Computed values

At the DFT (r2SCAN) level, vacancy-assisted In migration in purple gold (AuAl2) [#225] (substitutional on the Al site, paired with V_Al) shows a Q_B(In, TS) from Bader charge analysis of 0.55 e, an In magnetic moment at the saddle point of 0 μ_B, a relaxation volume at the saddle point of 8.9 Å³, a closest In-Au contact in the saddle-point configuration of 2.70 angstrom and a closest In-Al contact in the saddle-point configuration of 3.03 angstrom.

At the r2SCAN on r2SCAN+rVV10 geometries level, a surface In atom (bonded to 3 P, and to O of the adsorbate; 0.4 Å below the adsorbate-free surface's top heavy atom) beside intact adsorbed RuO4 on pristine InP(110) (surface concentration Γ = 0.68 nm⁻²) (remark: partly dissociated, with a bond stretched by over 18%; at best metastable, as a reacted form is lower) shows a Bader charge on In in the ground state of 1.08 e and a Bader charge of In with the core hole (hole charge included) of 1.27 e.

At the DFT (r2SCAN) level, interstitial In in amorphous In2O3 (charge state +3, averaged over the lowest-energy site in each cell) (remark: a learned potential made the glass) shows a Q_B(In) of 1.93 e and a total magnetisation of 0.0 μ_B.